Computed values

At the r2SCAN ΔSCF on r2SCAN+rVV10 geometries level, a surface Zr atom (bonded to 6 O, and to Cl of the adsorbate; 1.5 Å below the adsorbate-free surface's top heavy atom) beside intact adsorbed SiH2Cl2 on hydroxylated monoclinic ZrO<sub>2</sub>(-111) surface (4.5 bridging OH/nm²) (surface concentration Γ = 0.75 nm⁻²) (remark: its lab check passed, but had no case like this; at best metastable, as a reacted form is lower; a bond of the surface opens; less sure for a transition metal in a compound) shows a Zr 3d5/2 BE shift from the substrate signal of 0.13 eV, an initial-state part of BE(Zr 3d5/2) − BE(substrate Zr 3d5/2) of 0.07 eV and a Zr 3d5/2 core-level shift from the substrate line (final-state part only) of 0.06 eV.